Computed values

Zr2RhPt (Amm2); r²SCAN; shortest Zr–Rh bond length 2.67 Å; shortest Zr–Pt bond length 2.77 Å